Zn6SeO5 in P31m, No. 157 by PET-MAD-S 1.6+D3(BJ) (machine-learned potential) -> energy of mixing from ZnO and ZnSe in the P63mc structure 70.74 meV/atom